Relaxed structures from a DFT study of the aqueous cleavage of the Si-O bond of Si(NH2)2(OH)-OSiH3 (a cluster model of silicon oxynitride) by water; 3 further explicit waters

They can include metastable forms and fragments. Learned potentials proposed many of the starting structures.

An intermediate (16 H, 2 N, 6 O and 2 Si atoms, singlet), relaxed in B3LYP-D4 in a continuum of water:
26
pbc="F F F"
N 1.592 2.136 -1.129
Si 0.684 0.724 -0.126
N 1.972 0.657 0.991
O 0.593 -0.15 -1.514
O -0.606 1.744 0.118
Si -1.567 2.292 1.328
O -0.202 -0.605 0.925
O -0.484 -2.514 -1.541
O 0.88 -2.962 0.575
O -2.397 -1.461 -0.21
H 1.776 2.972 -0.566
H 2.489 1.835 -1.523
H 2.832 1.189 0.903
H 0.365 -2.95 -0.312
H 0.176 -1.078 -1.544
H -2.692 1.355 1.572
H -2.115 3.608 0.921
H -0.793 2.451 2.585
H 1.015 2.437 -1.921
H -1.122 -0.835 0.571
H 1.97 0.06 1.812
H 0.272 -1.499 0.94
H -1.761 -1.938 -0.856
H 0.479 -3.665 1.107
H -2.856 -0.79 -0.737
H -0.5 -3.014 -2.369
